DFT results

According to r2SCAN+rVV10, Y3SbS (Pnma) has an average atomic basin volume of yttrium from Bader analysis of 19.4 Å^3, an average atomic basin volume of antimony from Bader analysis of 41.8 Å^3 and an average atomic basin volume of sulfur from Bader analysis of 26.4 Å^3.

At the r2SCAN+rVV10 level, monoclinic C₁₀H₁₃BrO₂ (#4) shows an average atomic basin volume of carbon from Bader analysis of 8.3 Å^3, an average atomic basin volume of hydrogen from Bader analysis of 6.3 Å^3, an average atomic basin volume of oxygen from Bader analysis of 16.0 Å^3 and an average atomic basin volume of bromine from Bader analysis of 35.9 Å^3.